r2SCAN+rVV10 run on β-Si₃N₄(101̄0) with NH₂ and NH coverages of 4.5 and 4.5 nm⁻², etch step (*N)2SiF2 + HF(g) → (*N)SiF3 + *NH (HF breaking the Si-N back bond; once the site has reacted with 1 HF), in-plane cell area of 1.32 nm² finished: vibrational zero-point correction to ΔE‡ with respect to the pre-reaction adsorption complex = -0.04 eV, ZPE correction to ETS (referenced to the separated reactants) = 0.02 eV, ZPE correction to the reactant adsorption energy = 0.06 eV, ZPE correction to ΔE_rxn (product relative to separated reactants) = 0.13 eV
HSE06 hybrid DFT run on nitrogen vacancy with an added hydrogen atom near the interface of Al₂O₃ deposited on GaN(0001), 0.9 Å from the Al₂O₃/N-face GaN(0001̄) interface (interface 2), on the GaN side (remark: one site in one model; this method missed its lab check) finished: A_iso(69Ga) of the atom with the highest spin population, q = +1 = 955.4 MHz